{"compound": "amorphous HfO₂ with 6.7 OH groups/nm²", "system": "Cl atom (bonded to Si, and to Hf of the surface; one of 2 alike) of intact adsorbed SiMeCl3, θ = 0.84 nm⁻²", "method": "r2SCAN ΔSCF on r2SCAN+rVV10 geometries", "remark": "its lab check passed, but had no case like this; one small patch, and a learned potential made the glass; at best metastable, as a reacted form is lower; a bond of the surface opens", "Cl 2p3/2 BE (vs. E_vac of the adsorbate-free surface, one-point calibration to experiment) [eV]": 203.38}